Calculated properties

RPA@r2SCAN gives Ti3Cr3Si2 (titanium chromium silicide) in R32 an energy relative to the composition-weighted average of Ti3Si and Cr3Si in their Pm-3n forms of -1.428 meV/atom.